- (0001) Al0.25Ga0.75N capped with Al2O3, Al atom (bonded to 3 N at 1.90 to 1.99 Å and 1 Ga at 2.72 Å; 1.8 Å from the defect's centre; 3.7 Å into the Al0.25Ga0.75N from the interface at the Ga face (0001) of Al0.25Ga0.75N) at an N vacancy (charge -1; 4.0 Å into the Al0.25Ga0.75N from the interface at the Ga face (0001) of Al0.25Ga0.75N) in a stack: PBEsol ΔSCF on HSE06 geometries (remark: atoms' shifts narrowly missed their lab check; one small model of the interface; the glass has partly ordered; the frozen core made Al's shifts 12% off in test molecules) core-level Al 2p binding-energy shift (relative to the same atom without the defect) -0.49 eV, initial-state part of the Al 2p shift (relative to the same atom without the defect) 0.07 eV, final-state (screening) part of the Al 2p shift (relative to the same atom without the defect) -0.56 eV
- amorphous ZrO2 film on amorphous Al2O3, Al atom (bonded to 3 O at 1.86 to 1.90 Å and 1 Zr at 3.03 Å; 1.7 Å from the defect's centre; 1.7 Å into the amorphous Al2O3 from the interface) at an O vacancy (charge -1; spin moment 1 μB; 0.1 Å into the amorphous Al2O3 from the interface) in a stack: HSE06 ΔSCF (remark: atoms' shifts narrowly missed their lab check; one small model of the interface; the mean of any spin-split line; the frozen core made Al's shifts 12% off in test molecules) core-level Al 2p binding-energy shift (relative to the same atom without the defect) -1.57 eV